Calculated properties

Crystal; Symmetry; Method; Remark; Result
Nb2AlC (0001) grown on NiAl (111); -; r²SCAN+rVV10; -; "work of separation W_sep 4.49 J/m²; minimum atom–atom distance between film and substrate 2.39 angstrom; Φ(film) − Φ(substrate) 0.449 eV"
P63mc ZnO(10-10) on Fm-3m CaO(100); -; r²SCAN+rVV10 with HSE06 band edges; -; "valence-band edge of the film above that of the substrate -0.0888 eV; conduction-band edge of the film above that of the substrate -2.88 eV"
Ag (111) grown on cubic HfO2 (110), coincidence cell 2; -; r²SCAN+rVV10; this method failed a lab check: work of separation; work of separation W_sep 0.989 J/m²
BaCdSbF; P4/nmm, no. 129; hybrid DFT (HSE06); -; "hole Fermi surface complexity factor (HSE06) 3.2; smallest principal hole effective mass (HSE06) 0.27 mₑ; smallest HSE06 direct gap between the top two valence bands near the band edge 0.36 eV; assured hole Fermi surface complexity factor (HSE06) 3.2; assured valence-band density of states effective mass at the HSE06 level 0.88 mₑ"